We ran DFT (PBEsol) on AuBa [No. 194] and found that its ρ_0λ averaged over transport directions is 20.07 10⁻¹⁶ Ω m², its ρλ along the c-axis is 12.50 10⁻¹⁶ Ω m², its ν_H is 0.328, its longitudinal acoustic velocity (polycrystalline average) is 2.686 km s⁻¹, its transverse sound velocity v_t of the polycrystalline aggregate is 1.359 km s⁻¹ and its Debye temperature Θ_D from the average sound velocity is 141.1 K.
When NiRhZn4 [No. 139] is calculated with DFT (PBEsol), the ρ_0λ averaged over transport directions is 10.89 10⁻¹⁶ Ω m², the bulk resistivity × MFP, basal plane is 9.229 10⁻¹⁶ Ω m², the ρλ along the c-axis is 17.04 10⁻¹⁶ Ω m² and the ν_H is 0.310.
When AlCuNi2 [No. 123] is calculated with DFT (PBEsol), the ρ_0λ averaged over transport directions is 18.73 10⁻¹⁶ Ω m², the bulk resistivity × MFP, basal plane is 24.04 10⁻¹⁶ Ω m², the ρλ along the c-axis is 12.99 10⁻¹⁶ Ω m², the ν_H is 0.292, the longitudinal acoustic velocity (polycrystalline average) is 6.338 km s⁻¹ and the transverse sound velocity v_t of the polycrystalline aggregate is 3.435 km s⁻¹.
We ran DFT (PBEsol) on NbZn2Mg [P4/mmm] and found that its ρ_0λ averaged over transport directions is 14.53 10⁻¹⁶ Ω m², its bulk resistivity × MFP, basal plane is 15.13 10⁻¹⁶ Ω m², its ρλ along the c-axis is 13.45 10⁻¹⁶ Ω m², its ν_H is 0.247, its longitudinal acoustic velocity (polycrystalline average) is 5.545 km s⁻¹ and its transverse sound velocity v_t of the polycrystalline aggregate is 3.212 km s⁻¹.